{"formula": "BeHg3S4", "sg": "I-42m", "case": "(100) surface plane, 14.0 Å slab", "xc": "HSE06 hybrid DFT", "EA [eV]": 5.48}
{"formula": "FePd2Au", "sg": "P4/mmm", "case": "(110) surface plane, 3.9 Å slab", "xc": "HSE12s", "WF [eV]": 4.89}
{"formula": "PtSnNb2S8", "sg": "Pm", "case": "nanosheet, 1L", "xc": "HSE06 hybrid DFT", "remark": "doubtful: it includes the strain energy of another functional's geometry", "heat of formation [eV/atom]": -0.75}
{"formula": "Sr2OsH6", "sg": "Fm-3m", "case": "(110) surface plane, 10.7 Å slab", "xc": "HSE06 hybrid DFT", "valence band maximum below the vacuum level [eV]": 4.41}
{"formula": "Ge2Bi2STe4", "sg": "R3m", "case": "neutral Te vacancy (next to 3 Ge), supercell size: 36 atoms, reference: pure elements", "xc": "HSE06 hybrid DFT", "remark": "doubtful: it includes the strain energy of another functional's geometry", "E_f [eV]": 2.52}
{"formula": "TiZr2TaSe8", "sg": "C2/m", "xc": "r2SCAN+D3(BJ)", "unit cell dimension a [Å]": 25.39, "b-axis lattice constant [Å]": 3.651, "unit-cell edge length c [Å]": 6.329}
{"formula": "SrPd2InSn", "case": "(100)-oriented film, thickness ≈ 9 Å, indices referred to the ordered cell", "xc": "r2SCAN meta-GGA", "WF [eV]": 3.81}
{"formula": "Mg3PtGa3Ge2", "sg": "P-62m", "xc": "DFT (PBEsol)", "calculated electronic band gap [eV]": 0.00}
{"formula": "ordered Mg0.5Hg0.5I", "case": "(11-20)-oriented film, approximately 8 Å thick, indexed in the ordered unit cell, with Cl on the outermost I sites", "xc": "DFT-LDA", "EA [eV]": 3.43}
{"formula": "CmAs", "case": "(001)-oriented film, roughly 12 Å in thickness, yttrium in place of the outermost curium", "xc": "TM", "net magnetic moment μ [μB/atom]": 1.75}
{"formula": "Ag3Cu", "sg": "R-3m", "xc": "r2SCAN+SOC", "density of states within about 0.2 eV of the Fermi energy [states/eV per atom]": 0.259, "Fermi velocity averaged over the Fermi surface [10⁵ m/s]": 13.33}
{"formula": "Ta3Co", "sg": "Pm-3n", "case": "Ni substituting for Co, 1 in 8", "xc": "HSE06 hybrid DFT", "density of states within about 0.4 eV of the Fermi energy [states/eV per atom]": 0.506}
{"formula": "NbCl2BrI", "sg": "Immm", "case": "substitutional S impurity at the Cl site, substituted fraction x = 1/12", "xc": "DD-RSH-CAM", "calculated widest band gap in the vicinity of the Fermi level [eV]": 2.297, "calculated occupied-unoccupied gap [eV]": 2.297, "net μ_spin per cell [μB]": 1, "maximum site-projected spin moment [μB]": 0.597}
{"formula": "AgCuIn4", "sg": "Fmmm", "case": "substitutional Pd impurity at the Cu site, substituted fraction x = 1/4", "xc": "r2SCAN meta-GGA", "unit cell dimension a [Å]": 9.481, "b-axis lattice constant [Å]": 9.528, "unit-cell edge length c [Å]": 11.31, "mean dopant–neighbour distance over the 10 closest atoms [Å]": 2.848, "atomic volume change ΔΩ/Ω0 [%]": 0.491}
{"formula": "Ag7Al3", "sg": "Pm", "case": "Cd substituting for Ag (site 3 of 7), 1 in 28", "xc": "r2SCAN meta-GGA", "density of states within about 0.4 eV of the Fermi energy [states/eV per atom]": 0.235}
{"formula": "La2NiN2", "sg": "Fmmm", "xc": "N12", "mean atomic volume [Å3/atom]": 16.5}
{"formula": "YPt2Pd", "sg": "P4/mmm", "case": "neutral interstitial Pd, supercell size: 32 atoms", "xc": "r2SCAN meta-GGA", "maximum host-atom displacement Δr_max [Å]": 0.799}
{"formula": "Sc6Al2O", "sg": "Fm-3m", "case": "(111) surface plane, 20.2 Å slab", "xc": "SevenNet-0 (machine-learned potential)", "surface energy γ [J m-2]": 1.19}
{"formula": "Sc4SbTe4", "sg": "C2/m", "xc": "DFT (PBEsol)", "heat of formation [eV/atom]": -1.20}
{"formula": "SrIr2B2", "sg": "Fddd", "case": "neutral B vacancy, supercell size: 30 atoms, reference: pure elements", "xc": "GAM", "remark": "doubtful: it includes the strain energy of another functional's geometry", "E_f [eV]": 1.77}
{"formula": "V2PdAg", "sg": "C2/m", "xc": "optB86b-vdW", "density of states within about 0.4 eV of the Fermi energy [states/eV per atom]": 1.146}
{"formula": "Ca2PN3", "sg": "Cmce", "case": "(001) surface plane, 5.6 Å slab", "xc": "HISS", "remark": "doubtful: it includes the strain energy of another functional's geometry", "surface energy γ [J m-2]": 1.29}
{"formula": "NbCoC2", "sg": "P4/mmm", "xc": "PBEsol+DMFT", "calculated electronic band gap [eV]": 0.00}
{"formula": "MgGaAlS3Se", "sg": "Cm", "xc": "r2SCAN meta-GGA", "median energy of optical transitions [eV]": 6.847}
{"formula": "Fe11Si5", "sg": "Pm-3m", "case": "Pb substituting for Fe (next to 8 Fe), 1 in 22", "xc": "AM05", "remark": "doubtful: it includes the strain energy of another functional's geometry", "substitution energy [eV]": 3.76}
{"formula": "Ru2Ni3Cu2", "sg": "R-3m", "case": "substitutional Au impurity at the Ni site (next to 12 Ni), with 16.7% gold", "xc": "PBEsol+DMFT", "largest local d moment surviving at long times in the paramagnet [μB]": 0.351, "largest instantaneous d-electron local moment [μB]": 1.575}
{"formula": "BeZn4S5", "sg": "I-4m2", "case": "(100) surface plane, 7.4 Å slab", "xc": "HSE06 hybrid DFT", "remark": "doubtful: it includes the strain energy of another functional's geometry", "surface energy γ [J m-2]": 0.47}
{"formula": "Rh2Ni3", "case": "(001) film, about 13 Å thick ({110} on the underlying cubic axes)", "xc": "HSE06 hybrid DFT", "calculated electronic band gap [eV]": 0.00}
{"formula": "ordered WTe2.5Se0.5", "sg": "P1", "xc": "HSE06 hybrid DFT", "remark": "doubtful: it includes the strain energy of another functional's geometry", "enthalpy of mixing ΔH_mix from the Cmcm end members WTe3 and WSe3 [meV/atom]": 15.09}
{"formula": "InSb2O4Br", "sg": "P4/mmm", "xc": "r2SCAN meta-GGA", "unit cell dimension a [Å]": 3.736, "unit-cell edge length c [Å]": 9.057, "volumetric mass density [g/cm^3]": 6.596, "mean distance to the closest neighbouring atom [Å]": 2.324, "average distance between Br and its 20 nearest neighbours [Å]": 3.580}
{"formula": "Ta2Nb3VC3", "sg": "P3m1", "xc": "r2SCAN meta-GGA", "density of states within about 0.4 eV of the Fermi energy [states/eV per atom]": 0.379}
{"formula": "Hg3STe2", "sg": "I-4m2", "case": "(100) surface plane, 6.7 Å slab", "xc": "DFT (PBEsol)", "EA [eV]": 4.51}